Computed values

- (101)-oriented α-cristobalite SiO2 with a single-silanol surface concentration of 4.9 × 10¹⁴ cm⁻², surface O atom (bonded to Si, and to Zr of the adsorbate; 0.4 Å below the adsorbate-free surface's top heavy atom) beside the adsorbed product of the step Zr-O-H* + Hf(NMe2)4 → Zr-O-Hf(NMe2)3* + HNMe2 (earlier: ZrCl4 binds at O-H and loses Cl as HCl, then H2O replaces the grafted group's Cl with OH, releasing HCl (three times)), adsorbed at an areal density of 0.61/nm²: r2SCAN ΔSCF on r2SCAN+rVV10 geometries (remark: its lab check passed, but had no case like this; the product may have lower forms) core-level O 1s binding energy (from the vacuum level of the adsorbate-free surface, calibrated to one measured line) 536.88 eV, core-level O 1s binding-energy shift (relative to the substrate's own line) -1.10 eV, initial-state part of the O 1s shift (relative to the substrate's own line) -0.38 eV, final-state (screening) part of the O 1s shift (relative to the substrate's own line) -0.72 eV